{"compound": "the gas-phase dissociative ionization e⁻ + ZnEt(NHMe) → Zn(NHMe) + C2H5⁺ + 2 e⁻", "method": "CCSD(T)//ωB97X-D3(BJ)", "remark": "not checked against measurements", "thermodynamic energy threshold E_thr at 0 K [eV]": 11.22}
{"compound": "clean α-Al2O3(0001) surface", "system": "O atom (bonded to C and Si, and to Al of the surface) of intact adsorbed SiMe3(OMe), adsorbate coverage of 0.73 per nm²", "method": "r2SCAN ΔSCF on r2SCAN+rVV10 geometries", "remark": "its lab check passed, but had no case like this; at best metastable, as a reacted form is lower", "O 1s BE (vs. E_vac of the adsorbate-free surface, one-point calibration to experiment) [eV]": 538.87, "oxygen 1s core-electron binding energy shift (ΔCEBE) from the same level in the substrate [eV]": 3.53, "O 1s CLS in the initial-state approximation, relative to the substrate peak [eV]": 2.92, "core-hole screening contribution to the O 1s BE shift relative to the substrate signal [eV]": 0.61}
{"compound": "non-crystalline In–Ga–Zn oxide with [In]:[Ga]:[Zn] = 3:1:2", "system": "O atom (bonded to 1 In, 1 Ga and 1 Zn; 3.42 Å from the defect) at an O vacancy holding two H (charge +2; as one H on metal and a hydroxyl; the missing O was bonded to 2 In and 1 Ga; nearest metals In at 2.1 Å, In at 2.4 Å, Ga at 2.4 Å, Ga at 3.2 Å and Zn at 3.5 Å)", "method": "HSE06 on r2SCAN geometries", "remark": "such values missed their lab check; a learned potential made the glass; the sign means little, as η is near 1", "electric quadrupole coupling constant C_Q of the O-17 nucleus [MHz]": 3.64}
{"compound": "non-crystalline In–Ga–Zn oxide with [In]:[Ga]:[Zn] = 4:1:1", "system": "Zn atom (bonded to 6 O at 2.05 to 2.33 Å), sample 1, generated by quenching, no defect introduced", "method": "r²SCAN", "remark": "such values missed their lab check; a learned potential made the glass", "C_Q (e²qQ/h) of ⁶⁷Zn [MHz]": 10.4, "quadrupole asymmetry parameter η": 0.80}
{"compound": "gaseous AlCl3(PH3)⁻", "system": "doublet, anion of: trichloro(phosphine)aluminium", "method": "ωB97X-D3(BJ)", "shortest central atom–ligand distance d(Al–Cl) [Å]": 2.166, "maximum Al–Cl distance (central atom to ligand) [Å]": 2.176, "Al–P distance [Å]": 2.472, "smallest angle subtended at aluminum by two bonded chlorine atoms [°]": 109, "maximum Cl–Al–Cl valence angle [°]": 110, "Cl-Al-P bond angle (min.) [°]": 106}
{"compound": "a-In-Zn-O (cation ratio In:Zn = 1:3)", "system": "In atom (bonded to 6 O; to 5 O without the defect; 3.05 Å from the defect) at an O vacancy holding one H (charge -1; as H on metal; the missing O was bonded to 3 In and 1 Zn; nearest metals In at 1.7 Å, Zn at 2.0 Å, Zn at 2.2 Å, Zn at 2.7 Å and Zn at 3.0 Å)", "method": "r²SCAN", "remark": "not checked against measurements; a learned potential made the glass; it may ionize in a larger cell; metals trap two of the electrons, and in HSE06 such forms are almost never as stable as charge +1; without the cell's charged background, about 0.2 eV higher per unit of positive charge; with the core hole its sign may differ", "initial-state In 1s core-level binding energy shift relative to the In average in the defect-free film [eV]": 0.26, "initial-state In 1s core-level shift (CLS) from the same atom's binding energy in the pristine structure [eV]": -0.06}
{"compound": "gas-phase dissociative electron attachment e⁻ + VCp → V⁻ + Cp", "method": "ωB97M-V//ωB97X-D3(BJ)", "remark": "not checked against measurements; unsure, as CCSD(T) disagrees", "thermodynamic energy threshold E_thr at 0 K [eV]": 2.95}
{"compound": "low-density amorphous InGaZnO4 (5.53 g/cm³)", "system": "O atom (bonded to 1 In and 2 Ga; to 2 In and 2 Ga without the defect; 2.56 Å from the defect) at an O vacancy holding two H (charge 0; as two H on metals; the missing O was bonded to 2 In, 1 Ga and 1 Zn; nearest metals Ga at 1.7 Å, Zn at 2.1 Å, In at 2.5 Å, In at 2.8 Å and Ga at 2.9 Å)", "method": "HSE06 on r2SCAN geometries", "remark": "such values missed their lab check; a learned potential made the glass", "electric quadrupole coupling constant C_Q of the O-17 nucleus [MHz]": -3.12}